Simulation summary

r²SCAN-D4/SMD//B3LYP-D4 with no outer waters and a literature proton hydration energy run on formation of [Zn(C2O4)(OH)(H2O)2]⁻ from aqueous [Zn(C2O4)(H2O)4] with release of H2O and H⁺, ligand, in any protonation state: oxalate (remark: the same calculation in ωB97M-V/SMD missed its lab check; the method's mean absolute error on like measurements is 4.0 log units) finished: pKa at 25 °C = 9.6
r²SCAN-D4/SMD//B3LYP-D4 with 12 explicit outer waters run on acid dissociation [Sn(OH)(H2O)3]⁺(aq) ⇌ [Sn(OH)2(H2O)](aq) + H2O + H⁺(aq) (remark: the same calculation in ωB97M-V/SMD missed its lab check; the method's mean absolute error on like measurements is 2.6 log units) finished: pKa at 25 °C = 4.2
r²SCAN-D4/SMD//B3LYP-D4 with no outer waters and a literature proton hydration energy run on the aqueous equilibrium [Bi(H2O)8]³⁺ ⇌ [Bi(OH)(H2O)5]²⁺ + 2 H2O + H⁺ (remark: the same calculation in ωB97M-V/SMD missed its lab check; the method's mean absolute error on like measurements is 4.0 log units) finished: pKa at 25 °C = -1.6
LC-ωPBE-D3(BJ)/SMD//B3LYP-D4 with no outer waters and a literature proton hydration energy run on the aqueous equilibrium [Ni(H3SiO4)(H2O)5]⁺ ⇌ [Ni(H3SiO4)(OH)(H2O)4] + H⁺, ligand, in any protonation state: silicate (remark: the same calculation in ωB97M-V/SMD missed its lab check; the method's mean absolute error on like measurements is 4.1 log units) finished: pKa at 25 °C = 11.7
DLPNO-CCSD(T)/CBS//B3LYP-D4 plus ωB97M-V/SMD solvation with no outer waters and a literature proton hydration energy run on loss of H⁺ from the neutral complex [ZrF2(OH)2(H2O)2] to give [ZrF2(OH)3(H2O)]⁻ in water (remark: the same calculation in ωB97M-V/SMD missed its lab check; the method's mean absolute error on like measurements is 4.4 log units) finished: pKa at 25 °C = 9.1
LC-ωPBE-D3(BJ)/SMD//B3LYP-D4 with no outer waters and a literature proton hydration energy run on dissociation of C6H13NO4 into H⁺ and C6H12NO4⁻ in aqueous solution, ligand, in any protonation state: bicinate (remark: the same calculation in ωB97M-V/SMD missed its lab check; the method's mean absolute error on like measurements is 3.8 log units) finished: pKa at 25 °C = 13.0
ωB97M-V/SMD//B3LYP-D4 with 12 explicit outer waters plus a DLPNO-CCSD(T) correction found without them run on loss of H⁺ from the neutral complex [TaF(OH)4(H2O)] to give [TaF(OH)5]⁻ in water (remark: the same calculation in ωB97M-V/SMD missed its lab check; the method's mean absolute error on like measurements is 1.9 log units) finished: pKa at 25 °C = 7.1
r²SCAN-D4/SMD//B3LYP-D4 with 12 explicit outer waters run on the aqueous equilibrium [RuO(O2)(OH)2(H2O)] ⇌ [RuO(O2)(OH)3]⁻ + H⁺, ligand, in any protonation state: peroxide (remark: the same calculation in ωB97M-V/SMD missed its lab check; the method's mean absolute error on like measurements is 2.6 log units; a ligand is largely a radical, so the oxidation state is only formal) finished: pKa at 25 °C = 7.6
ωB97M-V/SMD//B3LYP-D4 with 12 explicit outer waters run on formation of [Pb(C2H2N3)(H2O)4]⁺(aq) from [Pb(C2H3N3)(H2O)5]²⁺(aq) with release of H⁺ and H2O into solution, ligand, in any protonation state: 1,2,4-triazole (remark: this method missed its lab check; the method's mean absolute error on like measurements is 1.6 log units) finished: pKa at 25 °C = 9.1, standard Gibbs energy of reaction at 25 °C = 51.8 kJ/mol
ωB97M-V/C-PCM//B3LYP-D4 with no outer waters and a literature proton hydration energy run on the aqueous equilibrium [MoO(O2)2(OH)]⁻ ⇌ [MoO2(O2)2]²⁻ + H⁺, ligand, in any protonation state: peroxide (remark: the same calculation in ωB97M-V/SMD missed its lab check) finished: pKa at 25 °C = 14.7
PBE0-D3(BJ)/SMD//B3LYP-D4 with 12 explicit outer waters run on formation of [Fe(NH3)2(OH)(H2O)2]⁺(aq) from [Fe(NH3)2(H2O)4]²⁺(aq) with release of H⁺ and H2O into solution (remark: the same calculation in ωB97M-V/SMD missed its lab check; the method's mean absolute error on like measurements is 2.2 log units) finished: pKa at 25 °C = 5.7
ωB97M-V/SMD//B3LYP-D4 with 12 explicit outer waters run on aqueous-phase conversion of [Au(OH)2(H2O)2]⁺ to [Au(OH)3(H2O)] with release of H⁺ (remark: this method missed its lab check; the method's mean absolute error on like measurements is 1.6 log units) finished: pKa at 25 °C = 2.3, standard Gibbs energy of reaction at 25 °C = 12.9 kJ/mol